Simulation summary

Q: What does r²SCAN with HSE06 band edges give for a Li substitutional on Ca in CaO8V2Zr (I-4m2)?
A: The transition level above valence band (0/-1) is 0.80 eV and the transition level below conduction band (0/-1) is 3.18 eV.

Q: What does r²SCAN with HSE06 band edges give for a missing Sb atom in NbRuSb half-Heusler?
A: The unpaired electrons (charge +1) is 0.00 and the unpaired electrons (charge 0) is 1.